DFT results

anti-Ruddlesden–Popper Ca4As2O [I4/mmm] (+1.5% biaxial strain in the (100) plane) was studied in HSE06, where its theoretical smallest direct gap equals 2.185 eV, its energy relative to the unstrained cell equals 4.240 meV/atom and its mean in-plane stress, positive in tension equals 2.026 GPa.

CoIn2SiO6 [R3, no. 146] was studied in r2SCAN, where its density equals 6.493 g/cm³, its mean distance to the nearest neighbour equals 1.892 Å, its lattice constant a equals 5.192 Å, its lattice constant c equals 13.56 Å and its mean distance from the Si site to its 6 nearest neighbours equals 1.817 Å.

Sr4Ca2SnGeSe8 [C2/m, no. 12] was studied in r2SCAN, where its density equals 4.580 g/cm³, its mean distance to the nearest neighbour equals 3.011 Å, its lattice constant a equals 14.92 Å, its lattice constant b equals 8.629 Å, its lattice constant c equals 8.632 Å and its β of the conventional cell equals 125.1 °.

Within r2SCAN+D3(BJ), C12H16CdN2S8 [C2/m, no. 12] ((010) plane strained biaxially by -1.6%) (remark: doubtful) is found to have a hole mass (harmonic mean over directions) of 2.938 m_e.